At the harmonic transition-state theory on rev-vdW-DF2 level, detachment of acac from BH in BHOC(CH3)(CHC(CH3)(O))* on Ru(10-11), with both fragments remaining adsorbed (acac: acetylacetonate) (remark: this method missed its lab check on barriers; a lower path, on which other bonds change too, may exist; the barrier may be too low, as DFT didn't follow the whole path) shows a log10 of the forward rate constant in s⁻¹ (200 °C) of 2.4, a log10 of the forward rate constant in s⁻¹ (300 °C) of 4.3, a log10 of the forward rate constant in s⁻¹ (400 °C) of 5.7 and a log10 of the backward rate constant in s⁻¹ (300 °C, per site at unit coverages) of 0.5.